DFT results

According to r²SCAN+rVV10, SiH$_2$S in #59 has a distance to the next valence band of 0.20 eV.
According to r²SCAN, BaB$_4$Se$_7$ in #31 has a distance to the next valence band of 0.00 eV.
At the r²SCAN+rVV10 level, Rb3KPo2 in P-4m2 shows a distance to the next valence band of 0.00 eV.
At the r²SCAN level, Na$_2$CuH$_3$ in #64 shows a distance to the next valence band of 0.03 eV.